Calculated properties

Crystal; Case; Method; Remark; Result
clean (100) surface of TiC; reaction SiMe3(NMe2) → SiMe3* + NMe2* (SiMe3(NMe2) = (dimethylamino)trimethylsilane), in-plane cell area 1.21 nm²; RPBE//r2SCAN+rVV10; not checked against measurements; ΔE_r for forming the adsorbed products from the non-interacting reactants, with the surface annealed 1.13 eV
OH-terminated amorphous HfO2 (6.7 OH nm⁻²); "reaction C6H5S* + H2O → PhSH + OH* at a full inhibitor layer of benzenethiol (bound by PhSH + OH* → C6H5S* + H2O; 4.2 per nm²), in-plane cell area 1.19 nm²"; optB88-vdW//r2SCAN+rVV10; "r2SCAN+rVV10 missed its lab check on layers' densities and losses; one patch of a glass that a learned potential made"; "ΔE_rxn (separated reactants → adsorbed products) -0.80 eV; reaction energy from the separated reactants to the separated products 0.16 eV; desorption energy E_des of the gas-phase product 0.96 eV"